Q: What does r²SCAN give for YSn5 (space group Cmmm)?
A: The ρ_calc is 7.08 g/cm^3.

Task: estimate the r²SCAN result for Ba2MgPt4Sn3 (space group P-4m2).
Answer: ρ_calc 9.94 g/cm^3

Q: What does r²SCAN+U+rVV10 give for LiCr3Cl8 (space group R-3m)?
A: The ρ_calc is 2.91 g/cm^3.

Task: estimate the r²SCAN result for tetragonal Au2ThGe2 (space group I4/mmm).
Answer: ρ_calc 12.5 g/cm^3

Task: estimate the r²SCAN result for trigonal Cu2CeLiP2 (space group P-3m1).
Answer: ρ_calc 5.89 g/cm^3

Task: estimate the r²SCAN+rVV10 result for monoclinic Ti4CrTe8 (space group C2/m).
Answer: ρ_calc 6.23 g/cm^3

Q: What does r²SCAN give for rhombohedral RhSrF6 (space group R-3)?
A: The ρ_calc is 4.09 g/cm^3.

Q: What does r²SCAN give for cubic Cu3Ni (space group Fm-3m) (remark: elastically unstable)?
A: The ρ_calc is 9.27 g/cm^3.